Computed values

r2SCAN shifted to the HSE06 gap run on rhombohedral AgCu3O2 in No. 166 finished: calculated offset of the absorption onset above the band gap = 0.03 eV, direct absorption onset at α = 10 μm⁻¹ = 3.13 eV, α at 589 nm (direct transitions only) = 2.7 per μm, limiting efficiency of a 0.5-micrometre-thick solar cell based on the direct absorption spectrum = 22.3 %
r2SCAN shifted to the HSE06 gap run on MnFe3Te4 in Cm finished: calculated offset of the absorption onset above the band gap = 0.20 eV, direct absorption onset at α = 10 μm⁻¹ = 1.78 eV, α at 589 nm (direct transitions only) = 19 per μm, limiting efficiency of a 0.5-micrometre-thick solar cell based on the direct absorption spectrum = 26.4 %
r2SCAN shifted to the HSE06 gap run on monoclinic K2AgF5 in No. 15 finished: calculated offset of the absorption onset above the band gap = 0.05 eV, direct absorption onset at α = 10 μm⁻¹ = 2.74 eV, α at 589 nm (direct transitions only) = 0.00 per μm, limiting efficiency of a 0.5-micrometre-thick solar cell based on the direct absorption spectrum = 9.2 %
r2SCAN+U shifted to the HSE06 gap run on triclinic BaSrLaWO6 in No. 2 finished: calculated offset of the absorption onset above the band gap = 0.48 eV, direct absorption onset at α = 10 μm⁻¹ = 1.72 eV, α at 589 nm (direct transitions only) = 0.61 per μm, limiting efficiency of a 0.5-micrometre-thick solar cell based on the direct absorption spectrum = 12.8 %
r2SCAN shifted to the HSE06 gap run on monoclinic Na5NpS5 in No. 12 finished: calculated offset of the absorption onset above the band gap = 0.06 eV, direct absorption onset at α = 10 μm⁻¹ = 2.30 eV, α at 589 nm (direct transitions only) = 2.8 per μm, limiting efficiency of a 0.5-micrometre-thick solar cell based on the direct absorption spectrum = 23.4 %
r2SCAN shifted to the HSE06 gap run on AgCrSe2 in R-3m finished: calculated offset of the absorption onset above the band gap = 0.63 eV, direct absorption onset at α = 10 μm⁻¹ = 2.11 eV, α at 589 nm (direct transitions only) = 9.9 per μm, limiting efficiency of a 0.5-micrometre-thick solar cell based on the direct absorption spectrum = 15.2 %
r2SCAN shifted to the HSE06 gap run on monoclinic RuAs4 in No. 14 finished: calculated offset of the absorption onset above the band gap = 0.23 eV, direct absorption onset at α = 10 μm⁻¹ = 1.62 eV, α at 589 nm (direct transitions only) = 28 per μm, limiting efficiency of a 0.5-micrometre-thick solar cell based on the direct absorption spectrum = 20.8 %
r2SCAN+rVV10 shifted to the HSE06 gap run on orthorhombic MgInCl3 in No. 62 finished: calculated offset of the absorption onset above the band gap = 0.00 eV, direct absorption onset at α = 10 μm⁻¹ = 4.17 eV, α at 589 nm (direct transitions only) = 0.00 per μm, limiting efficiency of a 0.5-micrometre-thick solar cell based on the direct absorption spectrum = 9.0 %
r2SCAN+U+rVV10 shifted to the HSE06 gap run on trigonal Tl2CuVCl6 in No. 164 finished: calculated offset of the absorption onset above the band gap = 0.08 eV, direct absorption onset at α = 10 μm⁻¹ = 1.91 eV, α at 589 nm (direct transitions only) = 4.9 per μm, limiting efficiency of a 0.5-micrometre-thick solar cell based on the direct absorption spectrum = 20.6 %
r2SCAN+rVV10 shifted to the HSE06 gap run on monoclinic Na2UGeTe4 in No. 10 finished: calculated offset of the absorption onset above the band gap = 0.41 eV, direct absorption onset at α = 10 μm⁻¹ = 2.09 eV, α at 589 nm (direct transitions only) = 10 per μm, limiting efficiency of a 0.5-micrometre-thick solar cell based on the direct absorption spectrum = 22.2 %
r2SCAN shifted to the HSE06 gap run on trigonal KRuTeO6 in No. 149 finished: calculated offset of the absorption onset above the band gap = 0.05 eV, direct absorption onset at α = 10 μm⁻¹ = 2.94 eV, α at 589 nm (direct transitions only) = 0.00 per μm, limiting efficiency of a 0.5-micrometre-thick solar cell based on the direct absorption spectrum = 12.8 %
r2SCAN+rVV10 shifted to the HSE06 gap run on Cs2ZnGeTe4 in I-42m finished: calculated offset of the absorption onset above the band gap = 0.78 eV, direct absorption onset at α = 10 μm⁻¹ = 2.38 eV, α at 589 nm (direct transitions only) = 0.45 per μm, limiting efficiency of a 0.5-micrometre-thick solar cell based on the direct absorption spectrum = 11.7 %